Simulation summary

ωB97M-V/C-PCM//B3LYP-D4 gives H$_{3}$O⁺-promoted hydrolysis of the P-F bond of [PH(O)$_{2}$-F]⁻ in water (explicit solvation by 3 further H2O, 1 mol dm⁻³ etchant, by an associative mechanism) (remark: this method missed its lab check; probably too high, as the hydronium must stay beside the bond) a ΔG$_{RC}$ relative to isolated reactants (T = 25 °C) of -9.6 kJ mol⁻¹, a G(TS1) − G(separated reactants) for P–O bond formation with H transfer at 25 °C of 72.8 kJ mol⁻¹, a Gibbs energy change from the separated reactants to the first intermediate (adduct) at 25 °C of 73.1 kJ mol⁻¹, a relative free energy at 25 °C of the adduct formed as the second intermediate, with the sum of the isolated reactants set to zero of 25.2 kJ mol⁻¹, a Gibbs free energy of the third transition state (P–F cleavage with 2 H transfers) relative to the separated reactants at 25 °C of 42.9 kJ mol⁻¹ and a free energy of the product complex with respect to the isolated reactants at 25 °C of -22.3 kJ mol⁻¹.

rev-vdW-DF2 gives one Au adatom on the Se-terminated face of free-standing Janus WSSe monolayer (2H phase) (remark: its spin or shape changed in this method; not checked against measurements) a binding energy of the free neutral atom to the sheet (positive if bound) of 0.84 eV.

r2SCAN meta-GGA predicts that tetragonal (P42/nmc) ZrO$_{2}$ co-doped with 12.5 at.% Al and 6.25 at.% W (cation basis) (no applied stress, one SQS realization with cell contents Zr$_{26}$Al$_{4}$W$_{2}$O$_{64}$) (remark: the same calculation in r2SCAN+rVV10 missed its lab check; the tetragonal cell is distorted, and is tetragonal only on average) has a mean static dielectric constant at fixed strain of 33.6, a smallest principal value of ε$_{r}$^S (static) of 19.2, a middle principal static relative permittivity at fixed strain of 31.0 and a largest eigenvalue of the static dielectric tensor at fixed strain of 50.4.

r2SCAN meta-GGA predicts that an O atom (bonded to 3 In and 1 Zn; 4.00 Å from the defect) at an O vacancy holding two H (charge +2; as one H on metal and a hydroxyl; the missing O was bonded to 3 In; nearest metals In at 2.1 Å, In at 2.1 Å, In at 2.3 Å, In at 3.4 Å and In at 3.6 Å) in amorphous oxide of In and Zn in the atomic ratio 5:1 (remark: such values missed their lab check; a learned potential made the glass; includes a lasting rearrangement of the glass) has a ¹⁷O NMR quadrupolar coupling parameter C_Q of -1.94 MHz and a quadrupole asymmetry parameter η of 0.86.

ωB97M-V//ωB97X-D3(BJ) predicts that the breakup of the gaseous Ni(C$_{2}$H$_{4}$)⁺ ion into a singly charged nickel cation and neutral C$_{2}$H$_{4}$ (remark: not checked against measurements; unsure, as CCSD(T) disagrees) has a dissociation energy at 0 K of 2.15 eV.

PBEsol + Boltzmann transport with a constant relaxation time predicts that Ca2Ni3Ge2 in Pmma (r2SCAN structure, axes b < c < a) (remark: the same calculation in r2SCAN missed its lab check on Hall coefficients for a constant mean free path; so anisotropic that a polycrystal's value can lie far from the mean) has a low-field ordinary Hall constant at 295 K for a field applied along the a direction (positive if hole-like) of -2.06 ×10⁻¹⁰ m³/C, an initial slope dρ_H/dB of the ordinary Hall resistivity for B ∥ b at 295 K (negative if electron-like) of 1.85 ×10⁻¹⁰ m³/C, a low-field ordinary Hall coefficient R$_{H}$ at 295 K for B ∥ c of 3.08 ×10⁻¹⁰ m³/C and an ordinary R$_{H}$ at 295 K (low-field limit, directional average, negative if electron-like) of 0.957 ×10⁻¹⁰ m³/C.

LAK + defect scattering theory predicts that off-center C on the Re site in Re$_{2}$Al in I4/mmm (remark: not checked against measurements) has a direction-averaged residual resistivity per atomic percent in the dilute limit of 41.1 μΩ cm per at.%.

r2SCAN+rVV10 predicts that wurtzite-structure AlN containing 25 at.% magnesium and 25 at.% germanium relative to total cations (no applied stress, one SQS realization with cell contents Al$_{24}$Mg$_{12}$Ge$_{12}$N$_{48}$) (remark: not checked against measurements) has an a-axis lattice parameter of 3.170 Å and a lattice parameter c of 5.078 Å.

harmonic transition-state theory on RPBE//rev-vdW-DF2 predicts that the reaction Ir(CH2CHCH2)2(CH2CHCH)* → Ir(CH2CHCH2)2* + CH2CHCH* on Al/Ir-terminated IrAl(110) (remark: a bond is so stretched that an adsorbate may be little more than its pieces) has a log10 of the reverse rate constant in s⁻¹ at 300 °C, per site at unit coverages of 6.0.

HSE06-D3(BJ)//r2SCAN+rVV10 predicts that the reaction Si-H* + GaMe3 → Si-GaMe2* + CH4 (ligand exchange on a hydrogen-ended surface) on silicon (100)-(2×1) surface, dimer dangling bonds each saturated by one H (surface supercell of 1.18 nm²) (remark: not checked against measurements) has an activation energy from the adsorbed state of 1.08 eV, an E$_{TS}$ − E(separated reactants) of 0.53 eV, an E$_{b}$,rev referenced to the adsorbed products of 1.78 eV and a ΔE‡_overall, largest rise from any state to a subsequent one, desorption step included of 1.08 eV.

transition-state theory on CCSD(T)//ωB97M-V with Lindemann falloff gives the gas-phase reaction BHBr2 → BBr + HBr (remark: the same calculation in ωB97M-V missed its lab check on main-group rates; the saddle lies below the separated products) a log10 k (s⁻¹) at 300 °C in 100 Pa N$_{2}$ of -18.0.

scalar-relativistic LDA gives the krypton–strontium neutral-atom pair in isolation (energy: CM frame, scattering: classical, potential: repulsive part, state: lowest found) (remark: not checked against measurements) a diffusion cross section at 100 eV of 5.21 Å², a diffusion cross section at 300 eV of 3.03 Å², a diffusion cross section at 1000 eV of 1.54 Å² and a diffusion cross section at 3000 eV of 0.809 Å².

r2SCAN+rVV10 gives the reaction OH* + H2 → H* + H2O on native copper oxide modeled as Cu$_{2}$O(100) with 5.6 bridging OH nm⁻² (supercell area of 1.43 nm²) a newly formed Cu-H bond length in the product of 1.57 Å.

HSE06-D3(BJ)//r2SCAN+rVV10 predicts that an inhibitor layer of aniline (bound by aniline → C6H6N* + H*) on bare noncrystalline Al$_{2}$O$_{3}$ (supercell area of 1.11 nm²) (remark: r2SCAN+rVV10 missed its lab check on layers' densities and losses; one patch of a glass that a learned potential made) has a reaction energy per molecule for raising the grafting density from 0 to 0.9 nm⁻² of -1.99 eV, a reaction energy per molecule for raising the grafting density from 0.9 to 1.8 nm⁻² of -1.38 eV, a reaction energy per molecule for raising the grafting density from 1.8 to 2.7 nm⁻² of -1.41 eV and a reaction energy per molecule for raising the grafting density from 2.7 to 3.6 nm⁻² of -0.91 eV.

PBEsol on HSE06 geometries predicts that a C monovacancy neighboring a Si monovacancy in 4H-silicon carbide (4H polytype, charge -1, spin 1/2, on the quasi-cubic site of C and the quasi-cubic site of Si, about Cs symmetry, nucleus: Si with 4 C at 1.80 to 1.92 Å, 4.84 Å from the atom with the most spin, mean of 2 alike) (remark: a mean over unlike nuclei or directions) has a local spin population from Voronoi analysis of 0.007 electrons.

RPBE + Boltzmann transport predicts that Cu3Au-type ScIr$_{3}$ (remark: the same calculation in r2SCAN missed its lab check; the mean free path is too short for Boltzmann transport to be reliable) has a phonon-limited electron mean free path at 295 K, calculated as ρλ divided by the phonon-limited resistivity of 2.74 nm and a current-weighted electron mean free path at 295 K of 3.45 nm.

rev-vdW-DF2 predicts that SiF$_{3}$CH$_{3}$/Mo(110) has a length of the C–H bond in the adsorbed state of 1.10 Å, a length of the C–Si bond in the adsorbed state of 1.83 Å and a maximum Si-F bond length within the adsorbate of 1.60 Å.

r2SCAN with HSE06 band edges predicts that As on Ti's site in tetragonal BaTiO3 in P4mm (remark: the perfect host is probably unstable at 0 K; this method missed its lab check) has a highest stable charge q of 1 e and a lower limit of the stable charge states of -1 e.

r2SCAN-D4//ωB97X-D3(BJ) predicts that the abstraction MoO$_{2}$I$_{2}$(g) + SiCl$_{3}$(g) → MoO$_{2}$I(g) + SiCl$_{3}$I(g) (remark: the same calculation in ωB97M-V missed its lab check on activation energies; the saddle lies below the separated products; part of the path wasn't followed, so the barrier may be higher) has a transition-state enthalpy at 298 K (relative to the separated reactants, doublet path) of -10.6 kJ/mol.

PBE0-D3(BJ)//ωB97X-D3(BJ) gives electron-impact cracking of GaOI gas to GaO⁺ + I + 2e⁻ (remark: not checked against measurements) a thermochemical reaction threshold ΔE(0 K) of 12.31 eV.

HSE06 hybrid DFT gives an As dangling bond (backed by one As, one Ga and one In) with S in place of the As near the interface of Al2O3 on As-terminated In0.5Ga0.5As(001) (0.9 Å into the In0.5Ga0.5As from interface 1, the upper As-terminated (001) face of In0.5Ga0.5As against Al2O3) (remark: one site in one model; shallow levels aren't counted; includes a wider rearrangement of the stack) an equilibrium trap charge state with the Fermi level at E$_{v}$ of In$_{0.5}$Ga$_{0.5}$As of 0.00 e and a stable charge state for the Fermi level at the In$_{0.5}$Ga$_{0.5}$As conduction band minimum of -2 e.

r2SCAN meta-GGA gives a P dopant on a Si site neighboring a Zr dopant on a Si site in quartz (silica) in P3$_{2}$21 (charge +1, atom: P with 4 O at 1.51 to 1.54 Å, part of the defect) a P Bader charge q (ground state) of 3.81 e.

RPBE predicts that diffusion of the interstitial H along the Σ3 (112)[1-10] symmetric tilt grain boundary in rock-salt TiN (remark: not checked against measurements) has a point-defect segregation energy from bulk TiN (negative if exothermic) of -2.56 eV.

r2SCAN+rVV10//rev-vdW-DF2 gives Ti(CH3NCH2)(N(CH3)2)3 adsorbed on Si-terminated TiSi(210) (axes b < c < a) (remark: the same calculation in rev-vdW-DF2 missed its lab check) a formation energy referenced to solid Ti and gas-phase CH$_{4}$, NH$_{3}$ and H$_{2}$ of 4.95 eV.

LAK on r2SCAN geometries gives a Zn atom (bonded to 4 O; 3.68 Å from the defect) at interstitial H (charge +1; as a hydroxyl; nearest metals Ga at 2.4 Å, Ga at 2.5 Å, Ga at 2.5 Å, Zn at 2.6 Å and Zn at 2.7 Å) in amorphous oxide of Ga and Zn in the atomic ratio 1:1 (remark: such values missed their lab check; a learned potential made the glass) a C_Q(⁶⁷Zn) of -16.9 MHz.

TASK on r2SCAN geometries predicts that 4H-SiC (P63mc) with Al on 2.78% of the Si sites (1.3×10²¹ cm⁻³) (periodic array of neutral dopants, site beside 4 C (hexagonal), at the undoped r2SCAN lattice, site symmetry 3m, no spin-orbit coupling) (remark: not checked against measurements; another form is close in energy, and other methods may prefer it) has a rigid-band E$_{V}$ − E$_{F}$ of the undoped host at the same hole density of 0.204 eV and a rigid-band DOS at E$_{F}$ of the host at the same p-type carrier concentration of 9.8e+21 per eV per cm³.

r2SCAN meta-GGA gives H at an interstitial site in a-InGaZnO$_{4}$ (net charge +1, hydroxide with Ga–O = 1.92 Å, In–O = 2.21 Å, Zn–O = 2.29 Å, shortest noncovalent H···O distance 1.84 Å) (remark: a learned potential made the glass; this method's wavenumbers just missed their lab check) a harmonic O–H bond-stretching wavenumber of 3405 1/cm, an O-H bond length of 0.982 Å and a Q$_{B}$(H) of 0.60 e.

r2SCAN meta-GGA gives polar orthorhombic (Pca21) Hf$_{0.5}$Zr$_{0.5}$O$_{2}$ with Gd on 3.12% of the cation sites and Ta on 3.12% of the cation sites (zero external stress, single Hf$_{15}$Zr$_{15}$GdTaO$_{64}$ SQS cell, concerted ferroelectric switching by O migration across the cation layers via Pbcm) (remark: not checked against measurements) an energy barrier for polarization reversal of 159.0 meV per formula unit, an energy of the switched state relative to the initial state, with the dopant sites unchanged of 0.9 meV per formula unit and a c-axis spontaneous polarization, half the polarization change on switching of 68.7 μC/cm².

rev-vdW-DF2//r2SCAN+rVV10 gives an inhibitor layer of phenylphosphonic acid (bound by PhPO3H2 → PC6H6O3* + ½ H2) on clean (111) facet of Cu (supercell area of 1.48 nm²) (remark: r2SCAN+rVV10 missed its lab check on layers' densities and losses) a reaction energy per molecule for raising the grafting density from 4 to 4.7 nm⁻² of -0.90 eV and a reaction energy per molecule for raising the grafting density from 4.7 to 5.4 nm⁻² of 1.74 eV.

r2SCAN+rVV10 predicts that S-site As in free-standing 1T-PtS$_{2}$ single layer (remark: such values missed their lab check) has a trap level E$_{t}$ − E$_{v}$ (+1/0) of -0.09 eV, a trap depth E$_{c}$ − E$_{t}$ (+1/0) of 2.15 eV, an ε(+1/0) − E$_{vac}$ of -6.77 eV, a trap level E$_{t}$ − E$_{v}$ (0/-1) of 0.99 eV, a trap depth E$_{c}$ − E$_{t}$ (0/-1) of 1.07 eV and an ε(0/-1) − E$_{vac}$ of -5.69 eV.

r2SCAN+rVV10 predicts that the reaction Si-O + NH3 → Si-NH2 + H-O of one molecule with one Si-O bond in Si$_{36}$F$_{8}$O$_{68}$ model of FSG (SiOF) containing 7 atom % F (single site chosen for a low-energy TS and product: bond length 1.63 Å, Si under attack bound to 4 O, departing O bound to 2 Si with a bond angle of 123°) (remark: this method missed its lab check on reaction energies; the glass is a bond-switching model) has a ΔG$_{r}$ (T = 25 °C, p$_{i}$ = 1 bar for every gas) of 0.47 eV, a ΔG$_{r}$ (T = 400 °C, p$_{i}$ = 1 bar for every gas) of 1.09 eV and a ΔG$_{r}$ (T = 900 °C, p$_{i}$ = 1 bar for every gas) of 1.87 eV.

DFT (PBEsol) gives ZnO:Se (wurtzite, 4.17% of anion sites substituted) (monodomain state, Zn$_{48}$O$_{46}$Se$_{2}$ cell at its equilibrium lattice parameters) (remark: not checked against measurements) an elastic tensor component C$_{11}$ of 194 GPa, an elastic tensor component C$_{12}$ of 117 GPa, an elastic tensor component C$_{13}$ of 104 GPa, an elastic tensor component C$_{33}$ of 212 GPa and an elastic tensor component C$_{44}$ of 35 GPa.